Computed values

crystal, symmetry, system, theory, result
SnSi4C2Ge3, Cm, (001) in-plane biaxial strain of -1%, MACE-MPA-0 (machine-learned potential), strain-induced change in total energy 1.356 meV atom⁻¹; average of the two in-plane principal stresses (tension taken as positive) -1.241 GPa
Ni2GeSi, Pmn21, "+2% biaxial strain in (001), no Poisson relaxation", PET-OMat-S (machine-learned potential), strain-induced change in total energy 10.37 meV atom⁻¹; average of the two in-plane principal stresses (tension taken as positive) 6.134 GPa
InGaSeTe, P-6m2, uniaxial [11-20] strain of +1.2%, PBE+D3(BJ), strain-induced change in total energy 0.662 meV atom⁻¹; uniaxial tensile stress (negative in compression) 0.662 GPa
copper silver bromide (Cu3AgBr4), P-43m, (001) in-plane biaxial strain of +2%, GFN1-xTB (tight binding), strain-induced change in total energy 1.964 meV atom⁻¹; average of the two in-plane principal stresses (tension taken as positive) 0.607 GPa
CuZr, Pm-3m, +1.6% uniaxial strain along [110], MACE-MPA-0 (machine-learned potential), strain-induced change in total energy 1.130 meV atom⁻¹; uniaxial tensile stress (negative in compression) 1.303 GPa
indium gallium arsenide (InGa4As5), I-4m2, (110) in-plane biaxial strain of -3%, DFT-PBEsol, strain-induced change in total energy 15.33 meV atom⁻¹; average of the two in-plane principal stresses (tension taken as positive) -3.506 GPa
HfO2, P42/nmc, +1.2% uniaxial strain along [001], DFT-PBEsol, strain-induced change in total energy 1.348 meV atom⁻¹; uniaxial tensile stress (negative in compression) 3.628 GPa
cubic perovskite strontium hafnate, -, uniaxial [110] strain of -0.8%, optB88-vdW, strain-induced change in total energy 0.676 meV atom⁻¹; uniaxial tensile stress (negative in compression) -1.949 GPa
PbGeO3, Cm, -1% uniaxial strain along [100], DFT (LDA), strain-induced change in total energy 0.388 meV atom⁻¹; uniaxial tensile stress (negative in compression) -0.470 GPa
MgHgSeTe, R3m, uniaxial [1-100] strain of -1.5%, MACE-MPA-0 (machine-learned potential), strain-induced change in total energy 0.922 meV atom⁻¹; uniaxial tensile stress (negative in compression) -0.602 GPa
barium scandium niobium oxide (Ba2ScNbO6), P4/mmm, (001) in-plane biaxial strain of -1%, PET-OMat-S (machine-learned potential), strain-induced change in total energy 2.814 meV atom⁻¹; average of the two in-plane principal stresses (tension taken as positive) -3.165 GPa
tungsten molybdenum sulfide (WMo3S8), Pmm2, (010) in-plane biaxial strain of -2.4%, PET-OMat-S+D3(BJ) (machine-learned potential), strain-induced change in total energy 16.75 meV atom⁻¹; average of the two in-plane principal stresses (tension taken as positive) -6.528 GPa
zinc blende cadmium oxide, -, "+2% biaxial strain in (110), no Poisson relaxation", DFT-PBEsol, strain-induced change in total energy 8.341 meV atom⁻¹; average of the two in-plane principal stresses (tension taken as positive) 4.182 GPa
Ru4Ge3Si, R3, (0001) in-plane biaxial strain of +1%, DFT-PBEsol, strain-induced change in total energy 3.187 meV atom⁻¹; average of the two in-plane principal stresses (tension taken as positive) 4.040 GPa
Li2TaSbO6, R3, (11-20) in-plane biaxial strain of +1.2%, DFT-PBEsol, strain-induced change in total energy 2.797 meV atom⁻¹; average of the two in-plane principal stresses (tension taken as positive) 3.836 GPa
indium aluminum nitride (In3AlN4), Pm, "+3% biaxial strain in (001), no Poisson relaxation", DFT-PBEsol, strain-induced change in total energy 24.77 meV atom⁻¹; average of the two in-plane principal stresses (tension taken as positive) 9.024 GPa
4H-SiC, P63mc, +2.4% shear strain between [11-20] and [1-100], DFT-PBEsol, strain-induced change in total energy 3.566 meV atom⁻¹; shear stress σs 4.604 GPa
InAlPAs, P3m1, uniaxial [11-20] strain of +1.5%, PET-MAD-S 1.6 (machine-learned potential), strain-induced change in total energy 1.581 meV atom⁻¹; uniaxial tensile stress (negative in compression) 1.351 GPa
YRe2SiC, Cmcm, -1% biaxial strain in the (001) plane, PET-OMat-S (machine-learned potential), strain-induced change in total energy 3.310 meV atom⁻¹; average of the two in-plane principal stresses (tension taken as positive) -3.516 GPa
Ba2ZrSi2O8, P4bm, +3% biaxial strain in the (001) plane, DFT-PBE, strain-induced change in total energy 16.61 meV atom⁻¹; average of the two in-plane principal stresses (tension taken as positive) 5.636 GPa
BaTeSe, Fmmm, (010) in-plane biaxial strain of -0.5%, vdW-DF, strain-induced change in total energy 0.419 meV atom⁻¹; average of the two in-plane principal stresses (tension taken as positive) -0.362 GPa
Co-Fe compound CoFe, P-6m2, (0001) in-plane biaxial strain of -0.5%, MEAM (force field), strain-induced change in total energy 0.611 meV atom⁻¹; average of the two in-plane principal stresses (tension taken as positive) -1.732 GPa
Ge3Si3N8, Cc, (001) in-plane biaxial strain of +2%, CHGNet 0.3.0 (machine-learned potential), strain-induced change in total energy 8.203 meV atom⁻¹; average of the two in-plane principal stresses (tension taken as positive) 5.490 GPa
SbSBr, Pnma, +1.2% biaxial strain in the (100) plane, PET-MAD-S 1.6+D3(BJ) (machine-learned potential), strain-induced change in total energy 0.994 meV atom⁻¹; average of the two in-plane principal stresses (tension taken as positive) 0.498 GPa